Calculated properties

AlSiTe (space group R-3m)
functional: HSE06
calculated minimum direct band gap: 1.952 eV

Ca3Sc4O9 (space group R3)
functional: PBEsol
compression modulus: 143 GPa

Y4S3O4 (space group Amm2)
functional: SevenNet-0+D3(BJ) (machine-learned potential)
formation energy: -3.01 eV atom⁻¹

Al2InZnSr (space group Imm2, #44), same cell size and shape as SrZnInGa2
functional: r2SCAN
e-ph coupling constant: 0.252
electron mean free path (EMFP) at room temperature: 17.32 nm

silver aluminum sulfide (space group P3m1, #156), -3% isotropic strain within the (0001) plane
functional: GLLB-SC
calculated minimum direct band gap: 2.701 eV
expt.: unstrained AgAlS2 (chalcopyrite, I-42d): band gap = 3.13 eV

HfMnN2 (space group P3m1, #156), same cell size and shape as ZnHfN2
functional: HISS
remark: doubtful
calculated band gap: 1.52 eV

Zn2CuMgO4 (space group Pmm2, #25)
functional: LDA
remark: doubtful: it includes the strain energy of another functional's geometry
formation energy: -1.54 eV atom⁻¹

AgNiPt8 (space group P2/m, #10)
functional: PBEsol
compression modulus: 259 GPa

IrGe2 (space group Fm-3m, #225)
functional: RPA@r2SCAN
formation energy: -0.16 eV atom⁻¹

AuInSb2 (space group Pmm2)
functional: LDA
average volume per atom: 22.8 Å^3/atom

Cs2Sn2Br5Cl (space group Pmc21)
functional: r2SCAN+D3(BJ)
calculated band gap: 2.84 eV

Ti2TaHfN2 (space group Pm, #6)
functional: r2SCAN+SOC
average volume per atom: 13.2 Å^3/atom

CsK2RbAu2P2 (space group Pm)
functional: HSE06
remark: without LO-TO splitting
top zone-centre optical mode: 305 1/cm

Sb3S2 (space group R-3m, #166)
functional: MGGAC
electronic density of states near the Fermi level (within about 0.2 eV): 0.501 states/eV per atom

LiNaCsP (space group R3m, #160)
functional: PET-OMAD-S+D3(BJ) (machine-learned potential)
wavenumber of the lowest-lying optical phonon at the Brillouin zone centre (negative if imaginary): 72.04 1/cm

Ag3Zr (space group P63/mmc, #194)
functional: HSE06
formation energy: 0.09 eV atom⁻¹

MoZr3CN3 (space group Amm2, #38)
functional: r2SCAN
electronic density of states near the Fermi level (within about 0.2 eV): 0.329 states/eV per atom

ZrNb3N4 (space group Pm-3m)
functional: PBEsol
average volume per atom: 10.8 Å^3/atom

L12 Fe3Ge, -1.6% isotropic strain within the (001) plane
functional: r2SCAN
magnetic moment: 1.95 Bohr magnetons per atom
expt.: unstrained Fe3Ge (cubic L1_2 (ε1), Pm-3m): saturation moment per atom = 1.65 μB (0 K)

MoTi3N2 (space group Imm2, #44)
functional: PET-OMat-S (machine-learned potential)
shear modulus (VRH average): 77.53 GPa
polycrystalline Young's modulus (Hill): 203.4 GPa
νH: 0.312
longitudinal acoustic velocity (polycrystalline average): 6.916 km/s
aggregate shear-wave velocity VS: 3.618 km/s
θD from the mean sound velocity: 519.1 K

YbBaB2O6 (space group R-3, #148)
functional: PBEsol
remark: doubtful: differences from other cells or methods may come from unequal k-meshes, smearings or other settings
wavenumber of the lowest-lying optical phonon at the Brillouin zone centre (negative if imaginary): 63.92 1/cm

Zn2CuNiAu2Ti2 (space group P-4m2, #115)
functional: HSEsol+SOC
calculated band gap: 0.00 eV

antifluorite distrontium silicide, +1.6% isotropic strain within the (001) plane
functional: HSE06
calculated minimum direct band gap: 0.759 eV

GaSc4C2Sb (space group P-6m2, #187)
functional: MACE-MPA-0 (machine-learned potential)
shear modulus (VRH average): 53.63 GPa
polycrystalline Young's modulus (Hill): 132.7 GPa
c11: 173.4 GPa
c12: 62.45 GPa
c13: 38.23 GPa
c33: 142.5 GPa

BiCdCaK2Sb (space group I212121, #24)
functional: HSE06
calculated band gap: 0.93 eV

AlCoBa2 (space group R3m, #160), same cell size and shape as Ba2CoGa
functional: PBEsol
remark: without LO-TO splitting
top zone-centre optical mode: 289 1/cm

BiLu2SbO6 (space group R3, #146), -1% isotropic strain within the (0001) plane
functional: SCAN0
calculated band gap: 4.85 eV

LaSc2F3At6 (space group Cm)
functional: rVV10
remark: doubtful
effective mass of electrons: 0.91 m0

TaLaBa2O6 (space group R-3, #148), +2.4% axial strain along [1-100] at fixed cross-section
functional: PBEsol
uniaxial stress (tension positive): 4.651 GPa

Hf3SnO8 (space group P-43m)
functional: HSE06+BSE
BSE refractive index at 589 nm: 2.223

Ga2ZnNiLa (space group I-4m2, #119)
functional: OFR2
average volume per atom: 18.0 Å^3/atom

SnLaNaO4 (space group P4/nmm, #129)
functional: MACE-MPA-0 (machine-learned potential)
average volume per atom: 15.0 Å^3/atom